Relaxed structures from a DFT study of H2 adsorbed on Al/Co-terminated CoAl(110) precovered with 3.3 I per nm²

They can include metastable forms and reference structures, such as a clean host or a free molecule. Learned potentials proposed many of the starting structures, and made any amorphous part.

A slab (Al32Co32H2I3), relaxed in rev-vdW-DF2 with the first 32 atoms held:
69
Lattice="9.8332 0 0 -3.2777 9.2708 0 0 0 25" pbc="T T F"
Al 0 0 6
Co 2.458 0 6
Al 4.917 0 6
Co 7.375 0 6
Co -0.819 2.318 6
Al 1.639 2.318 6
Co 4.097 2.318 6
Al 6.555 2.318 6
Al -1.639 4.635 6
Co 0.819 4.635 6
Al 3.278 4.635 6
Co 5.736 4.635 6
Co -2.458 6.953 6
Al 0 6.953 6
Co 2.458 6.953 6
Al 4.917 6.953 6
Co 0.819 1.159 8.007
Al 3.278 1.159 8.007
Co 5.736 1.159 8.007
Al 8.194 1.159 8.007
Al 0 3.477 8.007
Co 2.458 3.477 8.007
Al 4.917 3.477 8.007
Co 7.375 3.477 8.007
Co -0.819 5.794 8.007
Al 1.639 5.794 8.007
Co 4.097 5.794 8.007
Al 6.555 5.794 8.007
Al -1.639 8.112 8.007
Co 0.819 8.112 8.007
Al 3.278 8.112 8.007
Co 5.736 8.112 8.007
Al 4.913 0.001 10.012
Co 7.371 0.005 9.998
Al 1.632 2.307 10.02
Co 4.083 2.33 10.018
Al 6.546 2.325 10.043
Co 9.009 2.316 10
Al -1.636 4.633 10.012
Co 0.836 4.626 10.018
Al 3.285 4.645 10.006
Co 5.744 4.632 9.994
Al 0.01 6.947 10.043
Co -2.453 6.951 9.998
Co 2.452 6.96 9.994
Al 4.921 6.959 10.013
Co -0.819 9.265 10
Al 6.551 9.264 10.004
Co 4.095 5.791 11.924
Co 0.772 1.092 11.966
Co 5.71 1.098 11.983
Al 3.203 1.196 12.038
Al 8.121 1.21 12.045
Al 0.06 3.418 12.038
Co 2.482 3.509 12.019
Co 7.396 3.544 12.005
Co -0.868 5.75 11.983
Al -1.566 8.06 12.045
Co 0.876 8.154 12.005
Co 5.769 8.159 11.997
Al 4.947 3.467 12.079
Al 1.62 5.819 12.079
Al 6.496 5.847 12.053
Al 3.347 8.073 12.053
H 3.292 2.991 13.204
H 1.722 4.1 13.204
I 0.006 0.009 14.221
I 4.778 0.143 14.23
I -1.457 4.551 14.23

A slab (Al32Co32H2I3), relaxed in rev-vdW-DF2 with the first 32 atoms held:
69
Lattice="9.8332 0 0 -3.2777 9.2708 0 0 0 25" pbc="T T F"
Al 0 0 6
Co 2.458 0 6
Al 4.917 0 6
Co 7.375 0 6
Co -0.819 2.318 6
Al 1.639 2.318 6
Co 4.097 2.318 6
Al 6.555 2.318 6
Al -1.639 4.635 6
Co 0.819 4.635 6
Al 3.278 4.635 6
Co 5.736 4.635 6
Co -2.458 6.953 6
Al 0 6.953 6
Co 2.458 6.953 6
Al 4.917 6.953 6
Co 0.819 1.159 8.007
Al 3.278 1.159 8.007
Co 5.736 1.159 8.007
Al 8.194 1.159 8.007
Al 0 3.477 8.007
Co 2.458 3.477 8.007
Al 4.917 3.477 8.007
Co 7.375 3.477 8.007
Co -0.819 5.794 8.007
Al 1.639 5.794 8.007
Co 4.097 5.794 8.007
Al 6.555 5.794 8.007
Al -1.639 8.112 8.007
Co 0.819 8.112 8.007
Al 3.278 8.112 8.007
Co 5.736 8.112 8.007
Al 4.907 0.007 10.009
Co 7.375 0.01 9.994
Al 1.631 2.306 10.005
Co 4.083 2.33 10.019
Co 9.004 2.318 9.994
Al -1.629 4.629 10.009
Co 0.836 4.626 10.019
Al 3.285 4.646 10.034
Co 5.737 4.631 9.994
Co -2.449 6.957 9.994
Co 2.454 6.953 9.994
Al 4.921 6.959 10.003
Co -0.816 9.262 9.994
Al 6.55 9.263 10.013
Al 6.554 2.32 10.05
Al 0.003 6.953 10.05
Co 0.788 1.115 11.92
Co 5.714 1.112 11.987
Al 3.209 1.187 12.043
Al 0.049 3.421 12.043
Co 2.459 3.477 12.024
Co 7.403 3.525 12.006
Co -0.857 5.758 11.986
Co 4.13 5.84 11.984
Al 6.558 5.798 11.983
Al 3.28 8.115 11.983
Co 5.722 8.092 12.007
Co 0.855 8.155 12.006
Al 8.179 1.163 12.093
Al 4.937 3.473 12.074
Al 1.629 5.812 12.074
Al -1.629 8.099 12.093
H 3.229 2.901 13.208
H 1.663 4.02 13.208
I 4.828 0.112 14.23
I -1.504 4.589 14.23
I 4.923 6.963 14.219

A slab (Al32Co32H2I3), relaxed in rev-vdW-DF2 with the first 32 atoms held:
69
Lattice="9.8332 0 0 -3.2777 9.2708 0 0 0 25" pbc="T T F"
Al 0 0 6
Co 2.458 0 6
Al 4.917 0 6
Co 7.375 0 6
Co -0.819 2.318 6
Al 1.639 2.318 6
Co 4.097 2.318 6
Al 6.555 2.318 6
Al -1.639 4.635 6
Co 0.819 4.635 6
Al 3.278 4.635 6
Co 5.736 4.635 6
Co -2.458 6.953 6
Al 0 6.953 6
Co 2.458 6.953 6
Al 4.917 6.953 6
Co 0.819 1.159 8.007
Al 3.278 1.159 8.007
Co 5.736 1.159 8.007
Al 8.194 1.159 8.007
Al 0 3.477 8.007
Co 2.458 3.477 8.007
Al 4.917 3.477 8.007
Co 7.375 3.477 8.007
Co -0.819 5.794 8.007
Al 1.639 5.794 8.007
Co 4.097 5.794 8.007
Al 6.555 5.794 8.007
Al -1.639 8.112 8.007
Co 0.819 8.112 8.007
Al 3.278 8.112 8.007
Co 5.736 8.112 8.007
Al 0 0 10.013
Co 2.46 -0.001 10.004
Al 4.916 0 10.016
Co 7.373 0.001 10.004
Co -0.821 2.319 10.004
Al 1.64 2.319 10.023
Co 4.106 2.312 9.995
Al -1.639 4.636 10.016
Co 0.811 4.641 9.995
Al 3.278 4.635 9.987
Co 5.744 4.629 9.995
Co -2.457 6.952 10.004
Co 2.45 6.959 9.995
Al 4.916 6.952 10.023
Al 6.546 2.324 10.05
Al 0.008 6.947 10.05
Co 2.498 3.535 11.923
Co 4.056 5.737 11.923
Co 0.784 1.109 11.993
Co 5.693 1.104 12
Al 8.12 1.211 12.049
Co 7.413 3.535 11.999
Co -0.859 5.736 12
Al -1.565 8.06 12.049
Co 0.861 8.169 12
Co 5.771 8.162 11.993
Al 3.208 1.225 12.062
Al 0.084 3.433 12.062
Al 4.938 3.462 12.127
Al 1.616 5.811 12.124
Al 6.47 5.838 12.062
Al 3.347 8.047 12.062
I 9.83 0.002 14.222
I -1.635 4.633 14.246
I 1.643 9.268 14.246
H 2.235 5.359 15.442
H 1.811 5.663 15.985

A slab (Al32Co32H2I3), relaxed in rev-vdW-DF2 with the first 32 atoms held:
69
Lattice="9.8332 0 0 -3.2777 9.2708 0 0 0 22.5" pbc="T T F"
Al 0 0 6
Co 2.458 0 6
Al 4.917 0 6
Co 7.375 0 6
Co -0.819 2.318 6
Al 1.639 2.318 6
Co 4.097 2.318 6
Al 6.555 2.318 6
Al -1.639 4.635 6
Co 0.819 4.635 6
Al 3.278 4.635 6
Co 5.736 4.635 6
Co -2.458 6.953 6
Al 0 6.953 6
Co 2.458 6.953 6
Al 4.917 6.953 6
Co 0.819 1.159 8.007
Al 3.278 1.159 8.007
Co 5.736 1.159 8.007
Al 8.194 1.159 8.007
Al 0 3.477 8.007
Co 2.458 3.477 8.007
Al 4.917 3.477 8.007
Co 7.375 3.477 8.007
Co -0.819 5.794 8.007
Al 1.639 5.794 8.007
Co 4.097 5.794 8.007
Al 6.555 5.794 8.007
Al -1.639 8.112 8.007
Co 0.819 8.112 8.007
Al 3.278 8.112 8.007
Co 5.736 8.112 8.007
Al 0 0 10.011
Al 4.917 0 10.015
Co 7.373 0.001 10.003
Co -0.821 2.319 10.003
Al 1.64 2.319 10.019
Co 4.106 2.313 9.991
Al 6.546 2.324 10.049
Al -1.639 4.636 10.015
Co 0.812 4.641 9.992
Al 3.278 4.636 9.985
Co 5.745 4.63 9.992
Al 0.009 6.947 10.047
Co -2.456 6.951 10.001
Co 2.451 6.96 9.993
Al 4.917 6.953 10.021
Co -0.817 9.27 10.001
Co 2.498 3.533 11.918
Co 4.059 5.74 11.918
Co 0.789 1.11 11.988
Co 5.689 1.105 11.998
Al 8.12 1.209 12.046
Co 7.416 3.534 11.996
Co -0.854 5.735 11.997
Al -1.565 8.057 12.043
Co 0.858 8.169 11.996
Co 5.777 8.163 11.99
Al 3.208 1.226 12.052
Al 0.087 3.432 12.054
Al 4.939 3.464 12.119
Al 1.62 5.811 12.118
Al 6.472 5.839 12.06
Al 3.349 8.048 12.061
I 0.013 0.013 14.214
I -1.626 4.627 14.243
I 1.617 9.266 14.241
H 1.902 2.857 15.373
H 1.92 2.572 16.069

A slab (Al32Co32H2I3), relaxed in rev-vdW-DF2 with the first 32 atoms held:
69
Lattice="9.8332 0 0 -3.2777 9.2708 0 0 0 22.5" pbc="T T F"
Al 0 0 6
Co 2.458 0 6
Al 4.917 0 6
Co 7.375 0 6
Co -0.819 2.318 6
Al 1.639 2.318 6
Co 4.097 2.318 6
Al 6.555 2.318 6
Al -1.639 4.635 6
Co 0.819 4.635 6
Al 3.278 4.635 6
Co 5.736 4.635 6
Co -2.458 6.953 6
Al 0 6.953 6
Co 2.458 6.953 6
Al 4.917 6.953 6
Co 0.819 1.159 8.007
Al 3.278 1.159 8.007
Co 5.736 1.159 8.007
Al 8.194 1.159 8.007
Al 0 3.477 8.007
Co 2.458 3.477 8.007
Al 4.917 3.477 8.007
Co 7.375 3.477 8.007
Co -0.819 5.794 8.007
Al 1.639 5.794 8.007
Co 4.097 5.794 8.007
Al 6.555 5.794 8.007
Al -1.639 8.112 8.007
Co 0.819 8.112 8.007
Al 3.278 8.112 8.007
Co 5.736 8.112 8.007
Al 0.001 0.001 10.022
Al 4.908 0.006 10.05
Co 7.374 0.002 10.004
Al 1.639 2.318 9.99
Co 4.105 2.311 9.996
Al 6.555 2.318 10.017
Co 9.006 2.324 9.995
Al -1.631 4.629 10.048
Co 0.811 4.641 9.994
Al 3.276 4.634 10.021
Co 5.738 4.634 10.005
Co -2.456 6.952 10.005
Al 0 6.954 10.016
Co 2.457 6.954 10.003
Al 4.917 6.953 10.014
Co -0.811 9.266 9.996
Co 0.856 1.21 11.924
Co 2.422 3.424 11.924
Co 5.777 1.216 12.002
Co 7.338 3.418 12.001
Al 6.63 5.743 12.048
Co -0.775 5.848 11.998
Co 4.129 5.842 11.992
Co 0.78 8.054 12.001
Co 5.701 8.064 11.995
Al 3.205 8.163 12.047
Al 3.297 1.144 12.12
Al 8.276 1.115 12.062
Al -0.02 3.492 12.116
Al 4.835 3.52 12.06
Al 1.707 5.732 12.059
Al -1.707 8.174 12.062
I 4.928 6.934 14.218
I -0.008 6.955 14.246
I 6.547 2.329 14.251
H -2.932 9.243 16.05
H -2.341 8.966 16.424
